{"compound": "monoclinic HfO₂", "system": "scandium-for-hafnium substitution adjacent to an oxygen-site vacancy (ScHf–VO), O site with 3 Hf ligands, mean bond length 2.08 Å, net spin moment 1 μB when the charge is 0 and 0 μB when it is -1, metastable geometry at charge -1", "method": "DFT-HSE06", "remark": "such energies were too low in their lab check", "vertical emission energy if radiative (electron capture at charge 0) [eV]": 0.19, "vertical photoionization energy (electron release from charge -1) [eV]": 2.13}